mono-F-terminated Si(111), one F per top-layer Si, etch step (*Si)3SiF + H(g) → (*Si)2SiHF + *Si• (H• breaking the Si-Si back bond), 1.15 nm^2 surface supercell by HSE06-D3(BJ)//r2SCAN+rVV10 (remark: this method missed its lab check on barriers; its electronic state is in doubt; semilocal DFT tends to lower or remove radicals' barriers; the saddle may be that of another motion) => reverse barrier 0.85 eV
C dangling bond (three Si back bonds) near the interface of SiO2 with the polar faces of 4H-SiC, 0.8 Å into the 4H-SiC from interface 2, the C face, (000-1), of 4H-SiC against SiO2, total charge 0, reaction: C-F + H2O → C-OH + HF by HISS (remark: one path at one site in one model; not checked against measurements) => reverse barrier 3.92 eV
clean germanium (001) 2×1 surface under an equibiaxial in-plane strain of +1.5%, reaction BH3(g) → BH2* + H* (dissociative adsorption) at the two atoms of one dimer (bare Ge and bare Ge), periodic surface cell, 2.64 nm² by rev-vdW-DF2//r2SCAN+rVV10 (remark: r2SCAN+rVV10 missed its lab check on barriers; other bonds change too) => reverse barrier 0.23 eV
Si dangling bond (backed by two Si and one O) near the interface of SiO2 on Si(001) (model 3), 0.7 Å into the Si from interface 2, total charge 0, reaction: Si• + H2O → Si-OH + H by LC-ωPBE (remark: one path at one site in one model; the released atom ends up bonded, not free; an end point may not be fully relaxed; more than one step, with one saddle converged; the path dips below its end; not checked against measurements) => reverse barrier 0.87 eV